Simulation summary

* interstitial H near the interface of Hf0.5Zr0.5O2/SiO2 on Si(001), 0.7 Å into the amorphous SiO2 from interface 1, the upper (001) face of Si against SiO2, bonded to 2 Si at charge +1, bonded to 1 Si at charge -1: HSE (remark: one site in one model; shallow levels aren't counted; its depth differs with its charge) thermodynamically stable charge state with the Fermi level at the Si valence band maximum 1 e, q at EF = E_CBM of Si -1 e
* interstitial H near the Si(001)/HfO₂ interface, 0.8 Å into the amorphous HfO2 from interface 2, the lower (001) face of Si against HfO2, bonded to 1 O at charge +1, bonded to 2 Hf at charge -1: HISS (remark: one site in one model; shallow levels aren't counted; its depth differs with its charge) thermodynamically stable charge state with the Fermi level at the Si valence band maximum 1 e, q at EF = E_CBM of Si -1 e